Compound & Space group & System & Functional & Remark & Result & experimental value \\
\hline
K$_{3}$LuH$_{2}$F$_{4}$ & C2/m, #12 & at the lattice parameters of K$_{3}$ScH$_{2}$F$_{4}$ & HSE06+BSE & doubtful & binding energy of the lowest direct exciton 2.191 eV; energy of the lowest bright exciton 3.527 eV; refractive index at 589 nm with excitons 1.677 & - \\
Ba$_{2}$Sr$_{4}$TiO$_{8}$ & I4/mmm, #139 & - & HSE06+BSE & - & binding energy of the lowest direct exciton 0.816 eV; reflectance at 589 nm 11.68 %; refractive index at 589 nm 2.038 & - \\
Mg$_{3}$CrO$_{6}$ & R3, #146 & - & HSE06+BSE & - & binding energy of the lowest direct exciton 0.609 eV; energy of the lowest bright exciton 1.718 eV; onset of strong absorption (10 per μm) 1.587 eV & - \\
PSF$_{3}$ (thiophosphoryl trifluoride) & Pmn2$_{1}$, #31 & pressurized to 6 GPa & HSE06+BSE & - & binding energy of the lowest direct exciton 1.887 eV; energy of the lowest bright exciton 4.458 eV; refractive index at 589 nm with excitons 1.739 & - \\
NaAg$_{2}$AlF$_{6}$ & Fm$\bar{3}$m, #225 & pressurized to 1.5 GPa & HSE06+BSE & - & binding energy of the lowest direct exciton 2.092 eV; refractive index at 589 nm with excitons 1.583 & - \\
C$_{7}$H$_{6}$FN$_{3}$O$_{4}$S$_{2}$ & P1, #1 & biaxially strained by -1.2% in the (001) plane & HSE06+BSE & - & binding energy of the lowest direct exciton 1.646 eV; energy of the lowest bright exciton 3.272 eV; refractive index at 589 nm with excitons 1.875 & - \\
RbTaP$_{2}$O$_{8}$ & C2/m, #12 & - & HSE06+BSE & - & binding energy of the lowest direct exciton 1.313 eV; energy of the lowest bright exciton 4.152 eV; refractive index at 589 nm with excitons 1.805 & - \\
H$_{4}$NiO$_{2}$I$_{2}$ & Pmna, #53 & pressurized to 2.5 GPa & G0W0+BSE & - & binding energy of the lowest direct exciton 2.618 eV & - \\
Ge$_{3}$SbO$_{4}$F$_{3}$ & P1, #1 & - & G0W0+BSE & - & binding energy of the lowest direct exciton 1.124 eV; energy of the lowest bright exciton 4.057 eV; refractive index at 589 nm with excitons 1.927 & - \\
Ba$_{3}$SrTaNbO$_{9}$ & P3m1, #156 & (0001) biaxial strain, ε$_{∥}$ = +3%, ε$_{⊥}$ = 0 & G0W0+BSE & - & binding energy of the lowest direct exciton 0.799 eV; energy of the lowest bright exciton 4.638 eV; refractive index at 589 nm with excitons 2.074 & - \\
Cs2ZrI3Cl3 & Fmm2 & - & G0W0+BSE & - & binding energy of the lowest direct exciton 1.256 eV; energy of the lowest bright exciton 3.124 eV; refractive index at 589 nm with excitons 1.865 & - \\
C$_{4}$H$_{9}$NO$_{4}$Se & Pc, #7 & biaxially strained by +1.6% in the (001) plane & HSE06+BSE & - & binding energy of the lowest direct exciton 2.752 eV & - \\
BeO & P42/mnm & - & HSE06+BSE & - & binding energy of the lowest direct exciton 0.744 eV; refractive index at 589 nm with excitons 1.753 & BeO (hexagonal, P63mc): refractive index 1.719 (293 K); BeO (wurtzite, P63mc): exciton binding energy 0.175 eV \\
C2Cl6Zn & P21/c & at 2 GPa & HSE06+BSE & - & binding energy of the lowest direct exciton 1.484 eV; energy of the lowest bright exciton 3.338 eV; refractive index at 589 nm with excitons 1.920 & - \\
Cs3ScF6 & Fm-3m & on the lattice of Cs3TbF6 & HSE06+BSE & - & binding energy of the lowest direct exciton 2.589 eV; energy of the lowest bright exciton 5.639 eV; refractive index at 589 nm with excitons 1.559 & - \\
OCl$_{2}$ & I4$_{1}$/amd, #141 & pressurized to 0.5 GPa & HSE06+BSE & - & binding energy of the lowest direct exciton 2.543 eV; energy of the lowest bright exciton 2.242 eV & - \\
C8H26Al2N4 & P-1 & at 1.5 GPa & G0W0+BSE & - & binding energy of the lowest direct exciton 1.006 eV; energy of the lowest bright exciton 5.134 eV; refractive index at 589 nm with excitons 1.721 & - \\
CdZrSi2O7 & C2 & - & G0W0+BSE & - & binding energy of the lowest direct exciton 0.615 eV; energy of the lowest bright exciton 5.902 eV; refractive index at 589 nm with excitons 1.848 & - \\
ScBN$_{2}$ & R3m, #160 & - & G0W0+BSE & - & binding energy of the lowest direct exciton 0.427 eV; energy of the lowest bright exciton 3.631 eV; refractive index at 589 nm with excitons 2.768 & - \\
Pb2CaB6O12 & R-3 & -0.75% biaxial strain in the (0001) plane & HSE06+BSE & - & binding energy of the lowest direct exciton 0.843 eV; refractive index at 589 nm with excitons 1.991 & - \\
Mg$_{3}$MoN$_{4}$ & Pmn2$_{1}$, #31 & - & HSE06+BSE & - & binding energy of the lowest direct exciton 0.847 eV; energy of the lowest bright exciton 3.828 eV; refractive index at 589 nm with excitons 2.423 & - \\
Pb$_{2}$AgCuS$_{2}$F$_{2}$ & P$\bar{4}$m2, #115 & - & G0W0+BSE & - & binding energy of the lowest direct exciton 0.281 eV; energy of the lowest bright exciton 1.637 eV & - \\
SiHF$_{3}$ (trifluorosilane) & P6$_{3}$, #173 & pressurized to 2 GPa & HSE06+BSE & - & binding energy of the lowest direct exciton 2.929 eV; energy of the lowest bright exciton 7.652 eV; refractive index at 589 nm with excitons 1.454 & - \\
Ag$_{2}$N$_{2}$C$_{2}$SO & Pm, #6 & - & HSE06+BSE & - & binding energy of the lowest direct exciton 0.848 eV; energy of the lowest bright exciton 2.751 eV; refractive index at 589 nm with excitons 2.258 & - \\
scheelite-type yttrium vanadate & I4$_{1}$/a, #88 & (100) biaxial strain, ε$_{∥}$ = +2.4%, ε$_{⊥}$ = 0 & HSE06+BSE & - & binding energy of the lowest direct exciton 1.111 eV; energy of the lowest bright exciton 3.744 eV; refractive index at 589 nm with excitons 2.240 & unstrained YVO4 (I41/amd): refractive index 1.97 (at 800 nm) \\
NaICl$_{2}$ & P6$_{3}$/mmc, #194 & - & G0W0+BSE & - & binding energy of the lowest direct exciton 1.718 eV; refractive index at 589 nm with excitons 1.775 & - \\
CClF$_{3}$ (R-13) & Cmc2$_{1}$, #36 & pressurized to 6 GPa & HSE06+BSE & - & binding energy of the lowest direct exciton 3.491 eV; energy of the lowest bright exciton 7.264 eV; refractive index at 589 nm with excitons 1.621 & - \\
C$_{6}$H$_{14}$N$_{2}$ & P2$_{1}$/c, #14 & biaxially strained by +2.25% in the (001) plane & HSE06+BSE & - & binding energy of the lowest direct exciton 1.304 eV; energy of the lowest bright exciton 4.506 eV; refractive index at 589 nm with excitons 1.724 & - \\
CaZrSiGeO$_{7}$ & P1, #1 & (001) biaxial strain, ε$_{∥}$ = -2.4%, ε$_{⊥}$ = 0 & HSE06+BSE & - & binding energy of the lowest direct exciton 0.999 eV; energy of the lowest bright exciton 5.704 eV; refractive index at 589 nm with excitons 1.917 & - \\
LiNbO3-type ZnTiO3 & R3c & +1.5% shear strain between [0001] and [1-100] & HSE06+BSE & - & binding energy of the lowest direct exciton 0.443 eV; refractive index at 589 nm with excitons 2.438 & - \\
MgSnF$_{6}$ (magnesium hexafluorostannate) & P4/mmm, #123 & P4/mmm-ordered, unlike-pair fraction 67% & HSE06+BSE & - & binding energy of the lowest direct exciton 1.346 eV; refractive index at 589 nm with excitons 1.451 & - \\
ZrSe2O6 & P-3m1 & - & G0W0+BSE & - & binding energy of the lowest direct exciton 0.757 eV; energy of the lowest bright exciton 5.456 eV; refractive index at 589 nm with excitons 2.011 & - \\